Computed values

r²SCAN+rVV10//rev-vdW-DF2 gives BHOC(CH3)(CHC(CH3)(O))* → acac* + BH* on Ru(0001) (acac: acetylacetonate) (remark: not checked against measurements) a ΔE_rxn (species adsorbed separately) of 0.57 eV.

optB88-vdW//rev-vdW-DF2 gives the reaction Al(CH3CH(CH2)CH3)3Cl* + NiCl* → Al(CH3CH(CH2)CH3)2Cl* + Ni(CH3CH(CH2)CH3)Cl* on Al/Ni-terminated NiAl(110) (remark: this method puts whole depositions too far uphill) a ΔE_rxn (species adsorbed separately) of -0.87 eV.

optB88-vdW//rev-vdW-DF2 gives the reaction AlBrI3* → AlI3* + Br* on Al-terminated Al3Ti(110) (remark: this method puts whole depositions too far uphill) a ΔE_rxn (species adsorbed separately) of -0.78 eV.

r²SCAN+rVV10//rev-vdW-DF2 gives the elementary step SiH4* + Cl* → SiH3* + HCl* on Mo(110) (remark: not checked against measurements) a ΔE_rxn (species adsorbed separately) of 2.29 eV.